Calculated properties

According to hybrid DFT (HSE06), a neutral La vacancy (site 2 of 2) in LaZnSi [P63/mmc] (36-atom cell) has a density of states N(E) averaged over approximately EF ± 0.4 eV of 0.448 states/eV per atom.